DFT results

initially bare Ge(100), with buckled dimers (p(2×2)), then modified (added O: 1.6 per nm²), recoil ejection of GeO from the surface, kick along the outward normal to the group GeO as a whole with ligands that it shared with its neighbours, which has 3 Ge-Ge, 1 Ge-O and 1 O-Ge bonds to the surface and whose Ge lies 0.82 Å below the highest atom, 1.28 nm² cell at 0 K, one trajectory after a recoil of 6.565 eV by r²SCAN molecular dynamics → ΔE_pot at 180.13 fs 5.16 eV, ΔE_pot at 237.76 fs 5.16 eV
wurtzite ZnO, vanadium at the Zn position, lowest-energy configuration for each charge state by DFT-r2SCAN (remark: not checked against measurements) → lowest principal value of the force dipole tensor at defect charge q = +2, Fermi level at the top of the valence band (positive when it dilates the crystal) 4.8 eV, intermediate principal value of the elastic dipole tensor (positive = expansive) for charge state +2, Fermi level at the VBM 7.0 eV, maximum eigenvalue of the elastic dipole tensor P_ij for q = +2 and E_F = E_VBM (positive = expansive) 7.8 eV
reaction Hf(NH2)Cp2Cl2* → HfCp2Cl2* + NH2* on Hf/N-terminated HfN(100) by harmonic transition-state theory on rev-vdW-DF2 (remark: this method missed its lab check on barriers) → log10 k_b (s⁻¹ per site, unit coverages) at 300 °C 7.9
2H-MoS2 (P63/mmc) with a substitutional Nb_Mo density of 5.8×10²⁰ cm⁻³ (3.12% of the Mo sublattice), non-SOC calculation, bulk layered phase, ordered array of charge-neutral dopants, undoped lattice constants from r2SCAN+rVV10 by r²SCAN on r²SCAN+rVV10 geometries (remark: not checked against measurements) → free-hole density normalized to the dopant density (p/N_dop) 1
α-cristobalite SiO2(101) at a hydroxyl coverage of 4.9 nm⁻² (one OH per silanol Si), reaction O-WF5* + AcOH → O-WF4(OAc)* + HF (co-reactant's ligand exchange; following O-H* + WF6 → O-WF5* + HF; the grafted W is bonded to one O of the surface), lateral cell size 1.63 nm² by transition-state theory on HSE06-D3(BJ)//r²SCAN+rVV10 (remark: r2SCAN+rVV10 missed its lab check on barriers; a lower path may exist) → log10 of the first-order rate constant in s⁻¹ for barrier crossing from the adsorbed state at 300 °C 1.6, log10 of the first-order rate constant in s⁻¹ for barrier crossing from the adsorbed state at 400 °C 3.0
Pd2Al3 (space group P-3m1, No. 164), freestanding 1.03 nm (0001) film, [11-20] transport at 300 K, 10 atomic layers, two Al-terminated surfaces with an as-cut outer Al–Pd interlayer distance of 1.02 Å by DFT-r2SCAN (remark: not checked against measurements) → ballistic Landauer conductance per unit width at μ − E_F = -0.2 eV 7.45 G₀/nm, ballistic Landauer conductance per unit width at μ − E_F = -0.1 eV 6.74 G₀/nm, ballistic Landauer conductance per unit width at μ − E_F = +0.1 eV 6.81 G₀/nm, ballistic Landauer conductance per unit width at μ − E_F = +0.2 eV 6.84 G₀/nm
(0001)-oriented wurtzite AlN between short-circuited (110)-oriented NiAl electrodes, 8 cation planes thick, CsCl-type NiAl strained to fit the film, abrupt single-domain model, polarized from bottom to top, with one N moved from the film's outermost layer into the electrode at the top interface, one per 42 Å², neutral cell, planes counted from the interface that the polarization points away from by r²SCAN+rVV10 (remark: not checked against measurements; the electrode is strained by up to 6.0%) → cation–anion polar displacement along the film normal in cation plane 1 0.57 Å, cation–anion polar displacement along the film normal in cation plane 2 0.59 Å, cation–anion polar displacement along the film normal in cation plane 3 0.59 Å, cation–anion polar displacement along the film normal in cation plane 4 0.59 Å, cation–anion polar displacement along the film normal in cation plane 5 0.59 Å, cation–anion polar displacement along the film normal in cation plane 6 0.59 Å
wurtzite GaN (space group P63mc), In on Ga's site next to a vacancy of N, charge +2, spin 1/2, about Cs symmetry, nucleus: N with 3 Ga at 1.92 to 1.95 Å and 1 In at 2.11 Å, 2.11 Å from the atom with the most spin by DFT-HSE06 → ¹⁴N Fermi contact hyperfine constant 5.04 MHz, nitrogen-14 anisotropic hyperfine parameter (A∥ − a)/2 2.68 MHz, ¹⁴N nuclear quadrupole coupling constant 0.74 MHz, quadrupole asymmetry parameter 0.11, spin density integrated over the atom's Voronoi cell 0.050 electrons, s-orbital spin population in the atom's PAW sphere 0.002 electrons
IrSi (space group Pnma), Al on Ir's site, rich limits set by the pure elements or spontaneous vacancies, ignoring other compounds by DFT-r2SCAN (remark: not checked against measurements) → dissolution energy of Al from bulk Al (Ir-rich) 0.43 eV, dissolution energy of Al from bulk Al (Si-rich) -1.04 eV
InGaZnO4 (amorphous, surface OH: 6.9 nm⁻²), band of the Ga-O stretch of O bonded to Ga and W (one mode per cell) at the reacting site before the step O-H* + O-WF5* → (O)2WF4* + HF (earlier: WF6 binds at O-H and loses F as HF), A_cell = 1.2 nm² by DFT-PBEsol (remark: such values missed their lab check in r2SCAN+rVV10; one small patch, and a learned potential made the glass; less sure, as it couples to atoms that were held) → wave number (harmonic) 444 cm-1
SnF4 (bulk) (space group I4/mmm), etch reaction SnF4(s) + H2O(g) → SnF3(OH)(g) + HF(g) by RPBE//r²SCAN+rVV10 (remark: only r2SCAN+rVV10 has a lab check's verdict) → overall reaction energy, normalized per atom removed 0.52 eV
non-crystalline In-Ga oxide of metal composition In:Ga = 1:2, 48 Ga atoms, quenched structure 6, no defects by HSE06 on r²SCAN geometries (remark: such values missed their lab check; a learned potential made the glass) → mean absolute ⁷¹Ga quadrupolar coupling constant C_Q over all sites 19.5 MHz, mean absolute ⁷¹Ga quadrupolar coupling constant C_Q over the 33 sites coordinated by 4 O atoms 20.0 MHz, mean absolute ⁷¹Ga quadrupolar coupling constant C_Q over the 14 sites coordinated by 5 O atoms 17.6 MHz
c-BN, nearest-neighbor Si(B)–C(B) pair, lowest-energy configuration for each charge state by DFT-HSE06 (remark: not checked against measurements) → defect relaxation volume for q = 0 8.1 Å^3, lowest (most negative or least positive) strain derivative of the formation energy among defect orientations, (001) biaxial tension, q = 0 -346 meV/%, upper bound over defect orientations of the formation energy change per unit tensile biaxial strain in the (001) plane, defect charge 0 -259 meV/%, minimum ∂E_form/∂ε over orientations, uniaxial tension along [110] with lateral relaxation, charge state 0 -279 meV/%, maximum ∂E_form/∂ε over orientations, uniaxial tension along [110] with lateral relaxation, charge state 0 -71 meV/%
Si(111), with one OH on each top Si atom, ordered monolayer of the aminosilane C8H21NSi (O-H* + R-SiMe2(NMe2) → O-SiMe2R* + HNMe2, R = butyl) by rev-vdW-DF2 (remark: this kind of calculation missed its lab check) → surface coverage that minimizes the energy per molecule (out of 2.23, 2.61 and 3.13) 2.23 molecules/nm²
cubic Y2O3 (space group Ia-3, No. 206), nearest-neighbor Zr(Y)–Zr(Y) pair, lowest-energy configuration for each charge state by DFT-HSE06 (remark: the pair may not be bound; not checked against measurements) → lowest principal value of the force dipole tensor at defect charge q = +2, Fermi level at the top of the valence band (positive when it dilates the crystal) -14.6 eV, intermediate principal value of the elastic dipole tensor (positive = expansive) for charge state +2, Fermi level at the VBM -12.9 eV, maximum eigenvalue of the elastic dipole tensor P_ij for q = +2 and E_F = E_VBM (positive = expansive) -11.4 eV
initially bare Ir(100), after adsorbing 0.9 F per nm², 1.18 nm² cell by r²SCAN+rVV10 (remark: from a provisional projection) → average ICOHP of the F-Ir bonds for added F coordinated to 2 Ir -2.18 eV, mean ICOBI per F–Ir bond, added F with 2 Ir neighbors 0.25
a single Mn adatom on monolayer WSe2 under 1.5% of biaxial tension by r²SCAN+rVV10 → d_TS(ad–Se), shortest, lowest-barrier hop 2.75 Å, vertical distance above the clean surface's outermost atom at the saddle of the minimum-barrier hop 2.18 Å, Bader charge at the saddle point for the most favorable hop 0.48 e, magnitude of the Hirshfeld atomic spin population N↑ − N↓ of the adatom at the easiest hop's saddle point 5.24 Bohr magnetons
Mo(110) with O occupying threefold hollows at half-monolayer coverage, (2×1), band of the rock of CH3 bonded to N (mixed with the antisymmetric N-C stretch of CH3 bonded to N; the 4th highest in wavenumber of 4 such; one mode per cell) at the reacting site after the step SiMe3(NMe2) → SiMe3* + NMe2*, A_cell = 1.1 nm² by r²SCAN+rVV10 (remark: not checked against measurements; the product may have lower forms) → IR band intensity per simulation cell (electric field along the surface normal) 0.1 km/mol
the aqueous cleavage of the Si-Si bond of SiF-Si at a corner of a ten-atom cage cut from silicon and capped with H, as on a (111) face (a cluster model of silicon) by F⁻ with NH4⁺, 3 further explicit waters, etchant at 1 mol/L, its parts already together, associative path by ωB97M-V/SMD//B3LYP-D4 (remark: this method missed its lab check) → E_elec(RC) rel. to isolated reactants -28.7 kJ/mol, electronic energy of TS1 (Si–F bond formation) relative to the isolated reactants -26.7 kJ/mol, electronic energy of adduct IM1 with respect to the separated reactants -39.0 kJ/mol, electronic energy of the second transition state relative to the separated reactants (Si-O forms and Si-Si breaks) 16.5 kJ/mol, E_el(INT2, bond cleaved, new group on the center) − E_el(separated reactants) 2.8 kJ/mol, electronic energy ΔE of the third TS (transfer of H) measured from the isolated reactants 15.0 kJ/mol
W (space group Im-3m), randomly placed S atoms on W sites, 3.0 per 100 lattice sites by r²SCAN on PBEsol geometries → approximate percentage of the projected density of states at E_F on W atoms 99 %, approximate percentage of the projected density of states at E_F on S atoms 1 %
SiO2-on-Si3N4 structure, Si atom (bonded to 4 O at 1.66 to 1.79 Å and 1 N at 1.71 Å; bonded to the added O; 0.2 Å into the amorphous SiO2 from the interface) at interstitial O (charge -2; 0.8 Å into the amorphous SiO2 from the interface) in a stack by HSE06 ΔSCF (remark: atoms' shifts narrowly missed their lab check; one small model of the interface; atoms move off their sites; the frozen core made Si's shifts 12% too large in test molecules; includes this model's interface dipole) → Si 2p core-level shift with respect to the mean binding energy in the interior of a-Si3N4 without the defect -1.40 eV
interface-adjacent H interstitial at the coherent Al0.5Ga0.5N/GaN(0001) heterointerface, in GaN, 2.7 Å from the Ga-face GaN(0001)/Al0.5Ga0.5N interface (no. 1), bonded to 1 N for q = +1 and 3 Ga for q = -1 by TASK (remark: one site in one model; its depth differs with its charge; the same calculation in HSE06 missed its lab check) → effective correlation energy U for defect charge q = 0 -1.92 eV
m-ZrO2(-111) (bare, then O exchanged for 2 F, 6.8/nm²), recoil ejection of ZrF from the surface, 14.21 eV outward normal kick, whole ZrF moiety with shared ligands, anchored by 4 Zr-O, 3 Zr-F and 1 F-Zr bonds, Zr 2.95 Å below the highest atom, 1.33 nm² cell, 0 K, 1 trajectory by r²SCAN molecular dynamics (remark: may be off, as the trajectory didn't conserve energy well) → θ of ejected ZrF2O (from the normal, on clearing the surface) 6 °, E_trans,∥(ZrF2O) on clearing the surface 0.02 eV, internal kinetic energy of ZrF2O at the moment of escape 0.62 eV, instantaneous kinetic energy of the substrate atoms as the ZrF2O breaks clear 3.17 eV, greatest atomic displacement in the substrate at the instant the recoiling ZrF2O escapes 2.48 Å
amorphous phase of In-Ga-Zn-O with 2:1:3 cation stoichiometry, Zn atom (bonded to 4 O; 3.67 Å from the defect) at an O vacancy holding two H (charge +2; as one H on metal and a hydroxyl; the missing O was bonded to 3 In and 1 Zn; nearest metals In at 2.0 Å, Zn at 2.3 Å, In at 2.4 Å, In at 2.8 Å and Zn at 2.8 Å) by DFT-r2SCAN (remark: not checked against measurements; a learned potential made the glass; without the cell's charged background, about 0.2 eV higher per unit of positive charge; with the core hole its sign may differ) → initial-state Zn 1s core-level shift (CLS) from the mean Zn binding energy in the defect-free film -0.03 eV, initial-state Zn 1s core-level shift (CLS) from the same atom's binding energy in the pristine structure 0.07 eV
the gas-phase ion-pair formation e⁻ + Fe(CO)3(PF3) → Fe(CO)2(PF3)⁻ + CO⁺ + e⁻ by r²SCAN-D4//ωB97X-D3(BJ) (remark: not checked against measurements; the double hybrid and the other functionals disagree; a ground state's spin is unsure) → thermodynamic energy threshold E_thr at 0 K 13.60 eV
arsenic dangling bond with two Ga neighbours and one Al neighbour plus an added F atom, near an Al2O3/GaAs(001) (As-terminated) interface, bottom As-terminated (001) GaAs/Al2O3 interface #2, site 1.0 Å into GaAs by DFT-r2SCAN (remark: one site in one model; one charge is only metastable; a lower structure may be missing; the passivant also bonds to other atoms; the passivant doesn't stay bonded at the defect; includes a wider rearrangement of the stack; the defect moves or rebonds away from this site; the same calculation in HSE06 missed its lab check) → (0/-1) charge transition level above the VBM of GaAs -0.23 eV
gas-phase dissociative ionization e⁻ + MnCp(CO)(NCMe) → MnCp(CO)⁺ + MeCN + 2 e⁻, NCMe: acetonitrile by r²SCAN-D4//ωB97X-D3(BJ) (remark: not checked against measurements; a ground state's spin is unsure) → thermodynamic energy threshold E_thr at 0 K 7.46 eV
the reaction Ti(CH3)2* → Ti(CH2)(CH3)* + H* on Si/Ti-terminated C54-TiSi2(131) (axes a < b < c) by harmonic transition-state theory on r²SCAN+rVV10//rev-vdW-DF2 (remark: the same calculation in rev-vdW-DF2 missed its lab check on barriers; the barrier may be too low, as DFT didn't follow the whole path) → decadic logarithm of the forward rate coefficient in s⁻¹ at 200 °C 2.8, decadic logarithm of the forward rate coefficient in s⁻¹ at 300 °C 4.6, decadic logarithm of the forward rate coefficient in s⁻¹ at 400 °C 5.8, log10 k_b (s⁻¹ per site, unit coverages) at 300 °C 8.7
atomic Ir adsorbed on Al/Ir-terminated IrAl(110) precovered with 4.9 AlCl per nm², lateral cell area: 1.02 nm² by RPBE//rev-vdW-DF2 (remark: the same calculation in rev-vdW-DF2 missed its lab check on clean surfaces; the layer rearranges into a higher form than its reference, and a lower one may exist) → formation energy, Ir(s) reference -0.10 eV, E_ads − E_ads(clean surface), positive if weaker -1.63 eV
amorphous Ga-Zn oxide (Ga:Zn = 1:1), O atom (bonded to 1 Ga and 2 Zn; 3.24 Å from the defect) at interstitial H (charge +1; as a hydroxyl; nearest metals Ga at 2.4 Å, Zn at 2.4 Å, Ga at 3.0 Å, Zn at 3.1 Å and Zn at 3.5 Å) by HSE06 on r²SCAN geometries (remark: such values missed their lab check; a learned potential made the glass; the sign means little, as η is near 1) → NQCC C_Q for ¹⁷O -4.32 MHz
2H-WS2 (P63/mmc) with Os on 4.17% of the W sites (7.7×10²⁰ cm⁻³), bulk layered crystal, periodic array of neutral dopants, at the undoped r2SCAN+rVV10 lattice, site symmetry mm2, no spin-orbit coupling by TASK on r²SCAN+rVV10 geometries (remark: not checked against measurements) → mean energy of the Os d level in the conduction band relative to the VBM 1.62 eV, E_min − E_VBM for the Os d level in the conduction band 1.32 eV, high-energy edge of the osmium d level in the conduction band, measured from the top of the valence band 1.78 eV, occupancy of the Os d level in the conduction band 0.0 %, percentage osmium character of the resonant Os d level in the conduction band 35 %
dissociation of adsorbed Si3H8 into SiH3SiHSiH3* and H* on Si-terminated MoSi2(112) (tetragonal phase) bearing 1.8 C6H6 per nm², lateral cell area: 1.65 nm² by rev-vdW-DF2 → d(Si–H) at the transition state for the bond being cleaved 1.82 Å, transition-state imaginary-mode wavenumber with immobile slab atoms, sign dropped 153 cm-1, net adsorbate charge at the transition state from Bader analysis -0.50 e, ZPE correction to E_a,fwd -0.04 eV